First-principles data

Bi<sub>4</sub>Cu<sub>2</sub>Mn<sub>3</sub>Sr [P-3m1, trigonal] by r²SCAN → net magnetic moment 1.30 μB per atom